Calculated properties

## NiNb2O6 [P-1]
r2SCAN+U results
remark: the magnetic order is undecided
magnetic moment per atom: 0.22 Bohr magnetons per atom

## MgZrAg [P4/nmm]
DFT (r2SCAN) results
magnetic moment per atom: 0.00 Bohr magnetons per atom

## LaRhGe3(100) slab [I4mm]
DFT (r2SCAN) results
electron work function: 3.96 eV

## Sc4SbTe3(001) slab [I4/mmm]
r2SCAN+rVV10 results
surface energy: 0.56 J/m2

## PdBe3(112) slab [I4/mmm]
DFT (r2SCAN) results
molecular H2O adsorption energy (DFT, r2SCAN): -0.67 eV

## CuAu-I ordered InGaAs2(112) slab
DFT (r2SCAN) results
surface energy: 0.61 J/m2

## Bi2O2Te [I4/mmm]
DFT (r2SCAN) results
magnetic moment per atom: 0.00 Bohr magnetons per atom

## Sn2O3 [R-3], P on Sn's site
the study of a defect in HSE06 (with r2SCAN+rVV10's lattice and size correction) results
EC − ED (HSE06): 1.25 eV
acceptor transition level of the defect above the valence band maximum (HSE06): 1.99 eV
HSE06 depth of the defect's deepest level from the nearer band edge: 1.25 eV